1. H-transfer step from adsorbed CH₃C(O)₂CHC(CH)O to the Ru(101̄1) surface, CH₃C(O)₂CHC(CH)O* → CH₃C(O)₂CHC(C)O* + H*: rev-vdW-DF2 (remark: not checked against measurements) energy change of the surface reaction, each species adsorbed on its own -0.53 eV
2. reaction HCl* + O* → OH* + Cl* on Si-terminated C49-TiSi2(021) (axes a < c < b): r2SCAN+rVV10//rev-vdW-DF2 (remark: not checked against measurements) energy change of the surface reaction, each species adsorbed on its own -1.54 eV
3. a-SiO₂ with an OH site density of 4.1 sites/nm², reaction O-H* + Ru(EtCp)2 → O-Ru(EtCp)* + EtCpH (Ru(EtCp)2 = bis(ethylcyclopentadienyl)ruthenium) at a full inhibitor layer of butyltrihydroxysilane (bound by Si(nBu)(OH)3 + H* → SiC4H11O2* + H2O; 2.8 per nm²), slab cell with a surface area of 1.45 nm²: HSE06-D3(BJ)//r2SCAN+rVV10 (remark: not checked against measurements; one patch of a glass that a learned potential made; the slab has a lower form) ΔE, separated reactants → adsorbed products 1.86 eV, reaction energy from the separated reactants to the separated products 1.71 eV
4. the reaction CHCHCHC* → CCHCHC* + H* on Si-terminated NbSi2(10-12): RPBE//rev-vdW-DF2 (remark: not checked against measurements) energy change of the surface reaction, each species adsorbed on its own 0.19 eV